DFT results

| compound | symmetry | method | result |
|---|---|---|---|
| Sn₂GeZnO₄ | Pm | rVV10 | mean bond length at the Sn site for 4-fold coordination 2.272 Å; mean bond length at the Ge site for 4-fold coordination 2.114 Å |
| Ba₂SnPbZr₄O₁₂ | Amm2 | r2SCAN | mean bond length at the Sn site for 4-fold coordination 2.353 Å |
| Ge₂SnN₄ | P2₁/m | PBE | mean bond length at the Sn site for 4-fold coordination 2.035 Å |
| ordered LiSn₀.₅Ge₀.₅NO | Pc | PBEsol | mean bond length at the Sn site for 4-fold coordination 2.032 Å; mean bond length at the Ge site for 4-fold coordination 1.845 Å |